DFT results

[PET-MAD-S 1.6 (machine-learned potential)] Au4Li (space group R-3m): volume per atom = 16.9 Å³/atom
[PBEsol+D3(BJ)] In2Te3, sheet, biaxial in-plane strain ε = -2%: electronic density of states near the Fermi level (within about 0.2 eV) = 0.388 states/eV per atom
[SCAN] InGa2AlO6 (space group R3), -0.5% axial strain in the [1-100] direction: computed minimum direct energy gap = 3.536 eV
[DFT-PBEsol] Ti2S (space group P-3m1): E_form = -1.03 eV per atom